Q: What does HSE06 give for Pca2₁ Hf0.5Zr0.5O2 with Sc on 9.38% and V on 9.38% of the cation sites (zero external stress, one Hf13Zr13Sc3V3O64 SQS supercell, one domain, index 1 for the long axis and 3 for the polar axis, pointing along P relative to fluorite) (remark: not checked against measurements)?
A: The e31 is -1.27 C/m2, the e32 is -0.92 C/m2, the e15 is -0.58 C/m2 and the e24 is 0.23 C/m2.

Task: estimate the PBEsol result for HfO2 in the polar orthorhombic Pca2_1 structure with Al replacing 6.25% and Gd replacing 6.25% of the cations, charge-balanced by vacancies on 3.12% of the O sites (zero external stress, one Hf28Al2Gd2O62 SQS supercell, one domain, index 1 for the long axis and 3 for the polar axis, pointing along P relative to fluorite) (remark: not checked against measurements; the polar phase is strongly distorted).
Answer: e31 -0.04 C/m2, e32 -0.77 C/m2, e15 0.24 C/m2 and e24 1.38 C/m2